DFT results

| crystal | symmetry | functional | volume per atom [Å³ per atom] |
|---|---|---|---|
| Zr₂Al₃C₄ | P6₃/mmc | PBE | 12.1 |
| CoMn3O4 | Cmmm | r²SCAN+U | 10.6 |